We ran vdW-DF-C09 on a (101)-oriented film of Mn₃N₂ (≈11 Å thick, Mn → Co substitution at the outermost Mn sites) (remark: doubtful) and found that its work function is 4.85 eV.

We ran HISS on orthorhombic TaV₄Ga₃(010) (Immm) (10.3 Å thick layer) and found that its work function is 4.83 eV.

We ran DFT-PBEsol on cubic TaSi(001) (P2₁3) (7.5 Å thick layer) (remark: doubtful) and found that its work function is 4.13 eV.

We ran DFT-HSE06 on tetragonal MgLaZn₂In(100) (I4̄m2) (8.8 Å thick layer) and found that its work function is 3.56 eV.

When rhombohedral CoPdNi₂(112̄0) (R3m) (3.8 Å thick layer) is calculated with DFT-r2SCAN, the work function is 4.43 eV.

When orthorhombic NbRu₆Al₅(001) (Immm) (19.1 Å thick layer) is calculated with r2SCAN+SOC, the work function is 4.72 eV.

We ran HSEsol on a (110)-oriented film of La₂AuGe (film thickness ~10 Å, plane indexed on the ordered lattice) and found that its work function is 2.91 eV.

We ran vdW-DF on a (001)-oriented film of NbIr (thickness t ≈ 10 Å) and found that its work function is 3.74 eV.